Simulation summary

With PBE+D3, we obtain for an isolated sheet of In2SeS (P-3m1, #164) (1 ML) (remark: doubtful) an electron affinity (EA) of 4.68 eV.
In the lab, AlN (phase not stated) shows an electron affinity of 1.9 eV (clean surface, approximate). With PBE+D3(BJ), we obtain for the (10-10) facet of layered hexagonal AlN (P6_3/mmc, #194) (5.7 Å thin film) an electron affinity (EA) of 3.25 eV.
In experiments on GaSe (phase not stated), the electron affinity is 3.35 eV. With PBE+D3, we obtain for an isolated sheet of GaSe (P-6m2, #187) (4L) an electron affinity (EA) of 4.16 eV.
Calculations on the (110) surface of zinc-blende HgSe (F-43m) (17.4 Å film) with DFT (PBEsol) yield an electron affinity (EA) of 5.16 eV.
Calculations on the (100) facet of PbGeSSe (Pmn2_1, #31) (4.1 Å thin film) with revTPSS yield an electron affinity (EA) of 3.54 eV.
With PBEsol+D3(BJ), we obtain for the (11-20) facet of Al2CS (R3m, #160) (8.7 Å thin film) an electron affinity (EA) of 4.06 eV.
Calculations on an isolated sheet of AgP2BiSe6 (R-3, #148) (3L) with r2SCAN+D3(BJ) (remark: doubtful) yield an electron affinity (EA) of 4.05 eV.
With DFT (PBE), we obtain for the (110) facet of CsCl-type CsH (Pm-3m, #221) (5.4 Å thin film) an electron affinity (EA) of 0.73 eV.